With DD-PBE0 on HSE06 geometries, we obtain for substitutional Cd (CdSi) in diamond cubic Si (charge 0, spin 1, about C3v symmetry, nucleus: Si with 3 Si at 2.33 Å and 1 Cd at 2.47 Å, 4.18 Å from the atom with the most spin) (remark: the ground state is unsure) a Voronoi atomic spin population ρ of 0.012 electrons.